Computed values

- MoOI$_{2}$ adsorbate on the Si termination of hexagonal MoSi$_{2}$(10$\bar{1}$1): rev-vdW-DF2 (remark: this method missed its lab check on binding energies) harmonic-oscillator adsorption free energy at 10 Pa, 200 °C -3.15 eV, harmonic-oscillator adsorption free energy at 10 Pa, 300 °C -2.84 eV, harmonic-oscillator adsorption free energy at 10 Pa, 400 °C -2.53 eV
- C2H6 adsorbed on Al-terminated Al3Ta(110): rev-vdW-DF2 (remark: this method missed its lab check on binding energies) harmonic-oscillator adsorption free energy at 10 Pa, 200 °C 0.73 eV, harmonic-oscillator adsorption free energy at 10 Pa, 300 °C 0.91 eV, harmonic-oscillator adsorption free energy at 10 Pa, 400 °C 1.09 eV
- CH3N(CH3)CHCHN(CH3)CH3 adsorbed on Ni-terminated δ-Ni2Si(100) (axes b < a < c): r2SCAN+rVV10//rev-vdW-DF2 (remark: the same calculation in rev-vdW-DF2 missed its lab check on binding energies) harmonic-oscillator adsorption free energy at 10 Pa, 200 °C -1.26 eV, harmonic-oscillator adsorption free energy at 10 Pa, 300 °C -0.96 eV, harmonic-oscillator adsorption free energy at 10 Pa, 400 °C -0.66 eV
- Rh(CH$_{2}$CHCH$_{2}$)$_{3}$/Rh(111): optB88-vdW//rev-vdW-DF2 (remark: the same calculation in rev-vdW-DF2 missed its lab check on binding energies) harmonic-oscillator adsorption free energy at 10 Pa, 200 °C -0.02 eV, harmonic-oscillator adsorption free energy at 10 Pa, 300 °C 0.25 eV, harmonic-oscillator adsorption free energy at 10 Pa, 400 °C 0.52 eV
- O$_{2}$/Ru(0001): RPBE//rev-vdW-DF2 (remark: the same calculation in rev-vdW-DF2 missed its lab check on binding energies; some starts fell apart, so it may be short-lived) harmonic-oscillator adsorption free energy at 10 Pa, 200 °C 0.79 eV, harmonic-oscillator adsorption free energy at 10 Pa, 300 °C 1.03 eV, harmonic-oscillator adsorption free energy at 10 Pa, 400 °C 1.26 eV
- Al(hfac)Cl2 adsorbed on Al-terminated θ-CuAl2(001), hfac: hexafluoroacetylacetonate: rev-vdW-DF2 (remark: this method missed its lab check on binding energies) harmonic-oscillator adsorption free energy at 10 Pa, 200 °C -1.15 eV, harmonic-oscillator adsorption free energy at 10 Pa, 300 °C -0.84 eV, harmonic-oscillator adsorption free energy at 10 Pa, 400 °C -0.54 eV
- CH$_{3}$C(CH$_{2}$)CH$_{3}$/Mo(321): rev-vdW-DF2 (remark: this method missed its lab check on binding energies) harmonic-oscillator adsorption free energy at 10 Pa, 200 °C -0.44 eV, harmonic-oscillator adsorption free energy at 10 Pa, 300 °C -0.19 eV, harmonic-oscillator adsorption free energy at 10 Pa, 400 °C 0.07 eV
- CH$_{3}$ surface species on an WSi$_{2}$(112) slab (tetragonal, Si-terminated): rev-vdW-DF2 (remark: this method missed its lab check on binding energies) harmonic-oscillator adsorption free energy at 10 Pa, 200 °C -1.66 eV, harmonic-oscillator adsorption free energy at 10 Pa, 300 °C -1.42 eV, harmonic-oscillator adsorption free energy at 10 Pa, 400 °C -1.19 eV